Simulation summary

compound	symmetry	theory	remark	net magnetization [Bohr magnetons per atom]
Ni5Cu12O	No. 115	r2SCAN meta-GGA	the magnetic order is undecided	0.21
Zr2Ru4PbSn	No. 123	r2SCAN meta-GGA	-	0.00
SnGe3(SeO3)8	No. 2	r2SCAN+rVV10	-	0.00
SrCaMg4N4	C2/m	HSE06 hybrid DFT	-	0.00
Na8Au2Te5Br2Cl28	No. 2	r2SCAN+rVV10	-	0.00
ZrIBr2	C2	r2SCAN+rVV10	-	0.00
VFe3B4	No. 59	r2SCAN meta-GGA	-	0.00
TlBa4Mo5O20	No. 88	r2SCAN+U	-	0.00